Calculated properties

We ran DFT-r2SCAN on a neutral Nb vacancy (site 4 of 5) in Nb10Mo (C2/m) (33-atom cell, Nb-rich) and found that its formation energy is 3.31 eV.
When Sb_Ti^{0} in ordered Zr0.75Ti0.25Sb0.5As0.5 (No. 156) (32-atom simulation cell, with respect to the elemental phases) is calculated with DFT-r2SCAN, the formation energy is 3.80 eV.
We ran DFT-PBEsol on a neutral O vacancy in Zr3GaO (Cmcm) (30-atom cell, from the pure elements) and found that its formation energy is 6.01 eV.
When B_i^{0} in Rh4Sn3Sb (No. 6) (32-atom simulation cell, with respect to the elemental phases) is calculated with vdW-DF-C09 (remark: doubtful: it includes the strain energy of another functional's geometry), the formation energy is 0.51 eV.
When Mo_Mn^{0} in Mo2CrMn3 (No. 166) (24-atom simulation cell, with respect to the elemental phases) is calculated with DFT-HSE06 (remark: doubtful: it includes the strain energy of another functional's geometry), the formation energy is -1.27 eV.
We ran SevenNet-l3i5 (machine-learned potential) on V_Cd^{0} (next to 4 Se) in MgCd5S2Se4 (No. 146) (24-atom simulation cell, with respect to the elemental phases) and found that its formation energy is 3.01 eV.
When V_Ta^{0} in K3TaSeTe3 (No. 160) (32-atom simulation cell, with respect to the elemental phases) is calculated with DFT-PBEsol, the formation energy is 2.44 eV.
When V_P^{0} in CrVO4-type aluminium phosphate (48-atom simulation cell, with respect to the elemental phases) is calculated with AM05 (remark: doubtful: it includes the strain energy of another functional's geometry), the formation energy is 15.66 eV.